First-principles data

InGaZnO4 (amorphous, low density, 5.24 g/cm³), Zn atom (bonded to 3 O and 1 H; to 4 O without the defect; 1.73 Å from the defect) at an O vacancy holding one H (charge +1; as H on metal; the missing O was bonded to 1 In, 1 Ga and 1 Zn; nearest metals Ga at 1.6 Å, Zn at 2.1 Å, In at 2.5 Å, Zn at 3.0 Å and In at 3.6 Å) by r2SCAN meta-GGA (remark: such values missed their lab check; a learned potential made the glass) -> quadrupole coupling C_Q of ⁶⁷Zn 32.1 MHz, field-gradient asymmetry η 0.27